First-principles data

PBEsol gives a neutral v_Al center in AlGa2P3 [#119] (30-atom cell) (remark: doubtful: the moment doesn't fit the electron count, so bands are partly filled on this k-mesh) a total magnetization of the cell of 1.293 μ_B and a maximum site-projected spin moment of 0.098 μ_B.
PBE predicts that a Ge_Ga center (site 2 of 2) in beta-gallium(III) selenide (1 in 12) (remark: doubtful: the moment doesn't fit the electron count, so bands are partly filled on this k-mesh) has a total magnetization of the cell of 0.662 μ_B and a maximum site-projected spin moment of 0.079 μ_B.
PBEsol predicts that a neutral v_N center (site 1 of 2) in orthorhombic magnesium silicon nitride (32-atom cell) has a total magnetization of the cell of 1 μ_B and a maximum site-projected spin moment of 0.063 μ_B.
PBE predicts that Ti substituting for In in InGaAl2O6 [R3] (1 in 4) has a total magnetization of the cell of 0.926 μ_B and a maximum site-projected spin moment of 0.814 μ_B.
r2SCAN gives a neutral B_i center in manganese(II) sulfide [#166] (28-atom cell) a total magnetization of the cell of 3 μ_B and a maximum site-projected spin moment of 4.137 μ_B.
PBE gives Li substituting for Mn in a sheet of MnBr2 (14.3% Li) a total magnetization of the cell of 29 μ_B and a maximum site-projected spin moment of 4.291 μ_B.
PBE predicts that a neutral v_Se center in a sheet of palladium selenite (20-atom cell) has a total magnetization of the cell of 2 μ_B and a maximum site-projected spin moment of 0.316 μ_B.
LAK gives a neutral v_Mg center in B4 magnesium sulfide (36-atom cell) a total magnetization of the cell of 2 μ_B and a maximum site-projected spin moment of 0.306 μ_B.
PBE gives a Sb_Ge center (site 1 of 2) in ordered Sn0.5Ge0.5C [#156] (25% Sb) (remark: doubtful) a total magnetization of the cell of 0.183 μ_B and a maximum site-projected spin moment of 0.021 μ_B.
RPBE gives a neutral v_Sr center in fluorite strontium fluoride (24-atom cell) a total magnetization of the cell of 2 μ_B and a maximum site-projected spin moment of 0.193 μ_B.
PBEsol predicts that Cu substituting for Ru in CoRu [P4/mmm] (1 in 16) (remark: doubtful) has a total magnetization of the cell of 1.5 μ_B.
r²SCAN+D3(BJ) gives a neutral v_Si center in ordered Sn0.75Si0.25C [#215] (32-atom cell) a total magnetization of the cell of 3.993 μ_B and a maximum site-projected spin moment of 0.260 μ_B.
PBEsol predicts that a Sr_La center (next to 4 F and 3 N) in La2Y2N3F3 [#6] (25% Sr) (remark: doubtful) has a total magnetization of the cell of 0.114 μ_B and a maximum site-projected spin moment of 0.029 μ_B.
PBE predicts that a Bi_Sn center in cubic strontium stannate (1 in 8) (remark: doubtful) has a total magnetization of the cell of 0.408 μ_B and a maximum site-projected spin moment of 0.045 μ_B.
PBE+U gives a Nb_Mo center in ordered W0.5Mo0.5O3 [#99] (1 in 4) (remark: doubtful) a total magnetization of the cell of 0.033 μ_B and a maximum site-projected spin moment of 0.003 μ_B.
r2SCAN predicts that a Cu_Mg center (site 4 of 4) in ordered Mg0.5Zn0.5O [#8] (1 in 8) has a total magnetization of the cell of 1 μ_B and a maximum site-projected spin moment of 0.660 μ_B.
r2SCAN predicts that a Cd_Al center (site 5 of 6) in Al6P2AsSb3 [#25] (1 in 24) (remark: doubtful) has a total magnetization of the cell of 0.295 μ_B and a maximum site-projected spin moment of 0.026 μ_B.
PBEsol predicts that a neutral v_Cd center (site 2 of 2) in a sheet of Cd2AsPSe6 (30-atom cell) (remark: doubtful: the moment doesn't fit the electron count, so bands are partly filled on this k-mesh) has a total magnetization of the cell of 0.974 μ_B and a maximum site-projected spin moment of 0.051 μ_B.
HSE06 gives a Ga_Zn center in ScZnInO4 [#160] (1 in 4) (remark: doubtful) a total magnetization of the cell of 0.249 μ_B and a maximum site-projected spin moment of 0.031 μ_B.
vdW-DF-C09 predicts that a neutral Zr vacancy in HfZrO4 [P-4m2] (48-atom cell) has a total magnetization of the cell of 4 μ_B and a maximum site-projected spin moment of 0.665 μ_B.
PBE gives a neutral As vacancy (site 2 of 6) in In2Al5PAs6 [P1] (28-atom cell) (remark: doubtful) a total magnetization of the cell of 0.334 μ_B and a maximum site-projected spin moment of 0.024 μ_B.
PBEsol gives a neutral v_Cd center in α-cadmium indium selenide (28-atom cell) a total magnetization of the cell of 2 μ_B and a maximum site-projected spin moment of 0.278 μ_B.
r2SCAN predicts that a neutral v_Ge center (site 4 of 4) in ordered Ge0.25Si0.75 [#156] (48-atom cell) (remark: doubtful: the moment doesn't fit the electron count, so bands are partly filled on this k-mesh) has a total magnetization of the cell of 0.763 μ_B and a maximum site-projected spin moment of 0.171 μ_B.
PBEsol gives a neutral N interstitial in β-Si3N4 [P63/m] (28-atom cell) a total magnetization of the cell of 1 μ_B and a maximum site-projected spin moment of 0.197 μ_B.